Simulation summary

We ran DFT (LDA) on SrTiO3 perovskite (epitaxial (110) film, -1% in-plane biaxial strain, C2/m symmetry, axes a_pc ≤ b_pc) (remark: not checked against measurements) and found that its a-axis lattice constant is 3.851 Å, its b-axis lattice constant is 3.853 Å, its unit-cell edge length c is 3.815 Å, its cell volume per formula unit is 56.59 Å3, its ⟨B–X–B⟩ angle (B = octahedral cation, X = bridging anion) is 169.3 deg and its largest absolute difference between a cell angle and 90° is 1.1 deg.